Calculated properties

When Hg₃Sr (space group P6₃/mmc) is calculated with r2SCAN meta-GGA, the enthalpy of formation is -0.47 eV atom⁻¹.
We ran r2SCAN meta-GGA on Ga₄TbTi₂ (space group I4/mmm) (remark: 4f moments left out) and found that its magnetic moment per atom is 0.00 μ_B/atom.